Calculated properties

Crystal; Space group; Case; Theory; Remark; Result
polar orthorhombic (Pca21) ZrO2 with Ni on 9.38% of the cation sites and compensating vacancies on 4.69% of the O sites; -; stress-free, one quasi-random Zr29Ni3O61 cell; PBEsol; not checked against measurements; "Hill bulk modulus, BH 163 GPa; shear modulus (Voigt–Reuss–Hill average) 70 GPa"
gas-phase ion-pair formation e⁻ + InH3(PMe3) → InH3⁻ + PMe3⁺ + e⁻; -; -; CCSD(T)//ωB97X-D3(BJ); not checked against measurements; minimum energy thermochemically required for the reaction at 0 K 8.16 eV
RuCp2 adsorbed on bare CoSi2(111), ending in a Si-Co-Si trilayer; -; non-dissociative adsorption, θ = 0.91 nm⁻²; r2SCAN+rVV10; -; "minimum nonbonded Ru(ads)···Si(surf) distance 4.08 Å; largest adsorption-induced change in Ru-C bond length 0.022 Å"
the asymmetric 46.8° grain boundary (1 -12 8)/(14 -3 2) (Σ19) in fcc Ir; -; -; r2SCAN; not checked against measurements; GBE 1.69 J/m^2
amorphous Si3N4 with surface densities of 4.3 NH2 and 4.3 NH per nm²; -; reaction N-H* + BuCHCH2 → N-(BuCHCH2·H)* (BuCHCH2 = 1-hexene), A = 1.16 nm², P = 10 Pa; transition-state theory on r2SCAN+rVV10; "this method missed its lab check on sticking probabilities; its edge-sharing tetrahedra may be unusually reactive; one patch of a glass that a learned potential made; the slab has a lower form"; "kB T² d ln k/dT for the reaction from the adsorbed state at 250 °C 1.94 eV; lg(A/s⁻¹) for the forward reaction of the adsorbed reactant, T = 250 °C 10.4; log10[k(250 °C)/s⁻¹] for the adsorbed precursor state reacting -8.2; log10 of the back-reaction rate constant in s⁻¹ at 250 °C -9.6; log10 γ (γ = reaction probability per collision) at 250 °C -19.8"
Ru(0001) surface with a 1/4 ML p(2×2) oxygen adlayer in hcp hollow sites; -; N atom (bonded to 3 C and Al) of intact adsorbed AlH3(NMe3), θ = 0.99 nm⁻²; r2SCAN on r2SCAN+rVV10 geometries; "at best metastable, as a reacted form is lower; the hole is probably overscreened in this small cell"; "Bader atomic charge q(N) in the core-hole final state, hole charge counted -1.18 e; screening electrons gained by the adsorbate with the core hole (Bader count, which overstates charge transfer) 0.26"
ferroelectric LiTaO3; R3c; interstitial Al, in the growth that favours it most, with chemical potentials relative to the elements of -1.71 eV for Al; r2SCAN with HSE06 band edges; "a lower state may be missing; the guest may have taken a host atom's site; not checked against measurements"; "formation energy (charge +3, Fermi level at VBM) -11.27 eV; defect formation energy with EF halfway between the VBM and CBM -3.12 eV"
ZnMe2 adsorbed on bare bixbyite In2O3(111); -; non-dissociative adsorption, θ = 0.56 nm⁻²; HSE06-D3//r2SCAN+rVV10; "not checked against measurements; at best metastable, as a reacted form is lower in r2SCAN+rVV10"; adsorption energy, defined as E(adsorbate/surface) − E(surface) − E(free adsorbate) -1.15 eV
GaN (wurtzite), Be content 12.5% and Si content 12.5% of cation sites; -; unstressed, disorder represented by a single Ga36Be6Si6N48 quasirandom cell; r2SCAN; not checked against measurements; electromechanical coupling coefficient k_t² 0.5 %
amorphous Ta2O5 film surface with an areal OH density of 4.7/nm²; -; "reaction C4H12NOSi* + H2O → C4H13NOSi + OH* at a full inhibitor layer of bis(dimethylamino)dimethylsilane (bound by SiMe2(NMe2)2 + H* → SiC4H12N* + C2H7N; 3.1 per nm²), simulation cell cross-section 1.27 nm²"; rev-vdW-DF2//r2SCAN+rVV10; "r2SCAN+rVV10 missed its lab check on layers' densities and losses; one patch of a glass that a learned potential made; the slab has a lower form"; "energy of the adsorbed products relative to the separated reactants 0.38 eV; reaction energy from the separated reactants to the separated products 1.01 eV; by-product desorption energy 0.63 eV"
isolated neutral C–Ga diatomic system; -; pair energy minus the sum of the isolated-atom energies, lowest state found; scalar-relativistic ωB97M-V; not checked against measurements; "pair potential V(r) at r = 0.125 Å 8950.6 eV; pair potential V(r) at r = 0.15 Å 6462.1 eV; pair potential V(r) at r = 0.2 Å 3661.7 eV; pair potential V(r) at r = 0.25 Å 2271.6 eV; pair potential V(r) at r = 0.3 Å 1518.5 eV; pair potential V(r) at r = 0.35 Å 1068.9 eV"
one F atom replacing one O atom in amorphous In-Ga oxide (In:Ga atomic ratio 1:1); -; charge -1, as a fluoride ion, with two electrons trapped near it, with F bonded to Ga at 1.88 Å, In at 2.13 Å; r2SCAN; a learned potential made the glass; "highest harmonic vibrational frequency of the defect atoms (host fixed) 458 1/cm; net atomic charge of that F from Bader analysis -0.79 e"
gaseous BHI⁺; -; singlet, cation of: hydridoiodoboron; ωB97X-D3(BJ); -; "net atomic charge of boron in the Hirshfeld scheme 0.42 e; net atomic charge of hydrogen in the Hirshfeld scheme 0.07 e; net atomic charge of iodine in the Hirshfeld scheme 0.51 e"
polar o-phase (Pca21) HfO2 (001) film with 2 layers of metal ions and vacuum on both sides; -; P ∥ c, OH⁻(ads) on the P+ face and H⁺(ads) on the P− face, 1 of each per 26 Å² cell; r2SCAN+rVV10; not checked against measurements; "average cation Bader charge in cation layer 1 (counted from the positive polar surface) 2.62 e; average cation Bader charge in cation layer 2 (counted from the positive polar surface) 2.62 e"
isolated neutral Ga–Os diatomic system; -; spin treatment: unrestricted, state: lowest found; scalar-relativistic r2SCAN; -; "⟨S²⟩ at 0.35 Å 0.75; ⟨S²⟩ at 0.4 Å 0.75; ⟨S²⟩ at 0.45 Å 0.76; ⟨S²⟩ at 0.5 Å 0.75; ⟨S²⟩ at 0.6 Å 0.75; ⟨S²⟩ at 0.7 Å 0.75"
the gas-phase dissociative ionization e⁻ + SiH3(iPr) → SiH3 + iPr⁺ + 2 e⁻; -; -; ωB97M-V//ωB97X-D3(BJ); not checked against measurements; minimum energy thermochemically required for the reaction at 0 K 10.70 eV
cubic wolfram; Im-3m; substitutional In on the W site at the maximum of the generalized stacking fault energy (GSFE) curve for 1/2[11-1] slip on the (112) plane; r2SCAN; -; "Bader charge on In at the site closest to the fault plane 0.01 e; distance between indium and its closest atom, for In on the site nearest the fault plane 2.75 Å; QTAIM charge of In at a site remote from the fault 0.09 e; shortest bond length of In in the bulk-like region away from the fault 2.809 Å; defect relaxation volume away from the fault, in the bulk-like region 3.4 Å3"
Al(CH3)3 adsorbed on Al-terminated θ-CuAl2(001) precovered with 1.6 dmap per nm²; -; 1.83 nm² cell, dmap: 1-dimethylamino-2-propoxide; r2SCAN+rVV10//rev-vdW-DF2; the same calculation in rev-vdW-DF2 missed its lab check on clean surfaces; energy of adsorption (negative = exothermic) -0.92 eV
the gas-phase reaction V(OiPr)4 → V(OH)(OiPr)3 + propene; -; -; ωB97M-V//PBE0-D3(BJ); not checked against measurements; "Δ‡H at 298 K (one step) 245.0 kJ mol⁻¹; one-step activation free energy at 298 K and 1 bar 242 kJ mol⁻¹; one-step activation free energy at 500 K and 1 bar 239 kJ mol⁻¹; one-step activation free energy at 700 K and 1 bar 236 kJ mol⁻¹"
cubic titanium(IV) carbide; Fm-3m; Au impurity, chemical-potential range limited by precipitation of the pure elements or by vacancies forming spontaneously, without other compounds as competing phases; RPBE on r2SCAN geometries; not checked against measurements; "equilibrium interstitial diffusion activation energy Q in the Ti-rich limit, measured from its lowest-energy site 7.25 eV; equilibrium interstitial diffusion activation energy Q in the C-rich limit, measured from its lowest-energy site 6.75 eV"
clean Pt(111); -; one impact of a neutral 14.3 eV Xe atom, incidence angle 45° from the surface normal, impact parameters 0.97 and 1.34 Å to two top-layer Pt atoms, slab at 0 K; r2SCAN molecular dynamics; one trajectory, not a mean; "final Ek(remaining atoms) at t = 347 fs 2.84 eV; increase in potential energy at the end of the 347 fs run 2.40 eV; energy dissipated by the damping representing the surrounding solid by the end of the 347 fs run 2.08 eV"
Mo_5/AlN(10-10) (clean surface); -; lowest-energy 2D structure, lying flat; r2SCAN+rVV10; -; "closest Mo···Mo contact within the cluster 2.11 Å; distance to the nearest surface N atom 2.01 Å; cluster net charge from Bader analysis 0.58 e; net Hirshfeld spin moment of the cluster 2.5 μB; cluster–support adhesion energy, E_adh (gas-phase cluster fixed in the adsorbed geometry as reference, positive for binding) 11.36 eV"
the gas-phase reaction InCl2(NH2) → InCl2 + NH2; -; -; a collision-limit estimate on PBE0-D3(BJ); not checked against measurements; "upper limit of log10 k∞ (k∞ in s⁻¹) at 200 °C -12.4; upper limit of log10 k∞ (k∞ in s⁻¹) at 300 °C -7.2; upper limit of log10 k∞ (k∞ in s⁻¹) at 400 °C -3.5"
w-ZnO; -; (0001) film, 0% biaxial strain, homogeneous polarization switching via the h-BN-like structure; r2SCAN; "the same calculation in r2SCAN+rVV10 missed its lab check; real films switch at far lower fields"; "intrinsic coercive field for forward switching, from the steepest slope of the energy path 28.5 MV/cm; intrinsic coercive field for backward switching, from the steepest slope of the energy path 28.4 MV/cm"
gas-phase ion-pair formation e⁻ + NiCl2(py) → NiCl(py)⁺ + Cl⁻ + e⁻; -; py: pyridine; B2GP-PLYP-D3(BJ)//ωB97X-D3(BJ); not checked against measurements; minimum energy thermochemically required for the reaction at 0 K 7.13 eV
amorphous SiO2 film surface with an areal OH density of 4.1/nm²; -; "reaction O-[C8H11O2Si]* + HfCp(NMe2)3 → O-Hf(C5H5)(NMe2)2* + [C8H11O2Si]NMe2 (HfCp(NMe2)3 = (cyclopentadienyl)tris(dimethylamido)hafnium) at a full inhibitor layer of trimethoxy(phenyl)silane (bound by SiPh(OMe)3 + H* → SiC8H11O2* + CH4O; 2.1 per nm²), A = 1.45 nm², P = 10 Pa"; transition-state theory on HSE06-D3(BJ)//r2SCAN+rVV10; "not checked against measurements; one patch of a glass that a learned potential made; the slab has a lower form; with estimated vibrations"; "log10 of the site-normalised net rate (s⁻¹) at 150 °C, parallel reactions not considered -31.1; log10 of the site-normalised net rate (s⁻¹) at 250 °C, parallel reactions not considered -26.4; log10 of the site-normalised net rate (s⁻¹) at 350 °C, parallel reactions not considered -23.2"
amorphous oxide of In and Zn in the atomic ratio 1:2; -; "In atom (bonded to 5 O; 3.96 Å from the defect) at an O vacancy (charge +2; the missing O was bonded to 1 In and 3 Zn; nearest metals In at 2.3 Å, Zn at 2.4 Å, Zn at 2.5 Å, Zn at 2.7 Å and Zn at 3.3 Å)"; r2SCAN; "not checked against measurements; a learned potential made the glass; without the cell's charged background, about 0.2 eV higher per unit of positive charge; with the core hole its sign may differ"; "initial-state chemical shift of the In 1s binding energy from its mean in the defect-free film 0.45 eV; initial-state ΔBE(In 1s) vs. the same atom without the defect 0.06 eV"
the gas-phase reaction Ru(dmbd)(CO)2 + SiH3NHSiH3 → RuH(N(SiH3)2)(dmbd)(CO)2; -; "second reactant: a molecular model of an imide bridge; surface modeled: silicon nitride; dmbd: 2,3-dimethylbutadiene"; transition-state theory with Eckart tunneling on ωB97M-V//ωB97X-D3(BJ); not checked against measurements; "log10 of the fraction of collisions leading to reaction at 100 °C (high-pressure limit) -14.4; log10 of the fraction of collisions leading to reaction at 200 °C (high-pressure limit) -13.0; log10 of the fraction of collisions leading to reaction at 300 °C (high-pressure limit) -11.9; log10 of the fraction of collisions leading to reaction at 400 °C (high-pressure limit) -11.2"
amorphous Si2N2O with 1.7 NH2, 3.4 OH and 3.4 NH per nm²; -; "surface Si atom (bonded to 4 N; 2.6 Å below the surface's top heavy atom)"; r2SCAN+rVV10; "one small patch, and a learned potential made the glass; the surface is metastable, as it has a lower form"; "Si-N bond length (min) 1.71 Å; distance from Si to its farthest bonded N neighbor 1.78 Å"
gas-phase dissociation AlCl(NHMe)⁺ → Al(NHMe) + Cl⁺; -; -; ωB97M-V//ωB97X-D3(BJ); not checked against measurements; dissociation energy D_0 9.13 eV
amorphous oxide of In and Ga in the atomic ratio 2:1; -; "O atom (bonded to 1 In and 2 Ga; to 2 In and 2 Ga without the defect; 3.91 Å from the defect) at interstitial H (charge -1; as H on metal; nearest metals In at 1.9 Å, In at 1.9 Å, Ga at 2.5 Å, Ga at 2.6 Å and In at 3.2 Å)"; r2SCAN; "not checked against measurements; a learned potential made the glass; usually not the lowest form at this charge; includes a lasting rearrangement of the glass; without the cell's charged background, about 0.2 eV higher per unit of positive charge; with the core hole its sign may differ"; "initial-state chemical shift of the O 1s binding energy from its mean in the defect-free film -0.04 eV; initial-state ΔBE(O 1s) vs. the same atom without the defect -0.07 eV"
formation of [CrF5(OH)] and H2O from [CrOF4(H2O)] and HF in aqueous solution; -; -; LC-ωPBE-D3(BJ)/SMD//B3LYP-D4 with no outer waters; not checked against measurements, and ωB97M-V/SMD's mean absolute error on binding constants is 8.1 log units; log K at 25 °C -40.3